Simulation summary

monoclinic (P21/c) Hf0.5Zr0.5O2 with Y on 12.5% and Ce on 6.25% of cation sites and compensating vacancies on 3.12% of O sites, fully relaxed, single Hf13Zr13Y4Ce2O62 SQS by PBEsol (remark: not checked against measurements; the polar phase is strongly distorted; a more distorted form of the stress-free polar phase is lower; the monoclinic phase is strongly distorted) -> energy relative to the polar o-phase (Pca2_1) -16.2 meV per formula unit
(211) twin boundary in rutile SnO2 by r²SCAN (remark: from thin grains and few k-points, so it can be tenths of an eV off) -> highest filled level measured from the bulk valence band maximum 0.57 eV, energy of the lowest empty state relative to the bulk conduction-band edge -0.12 eV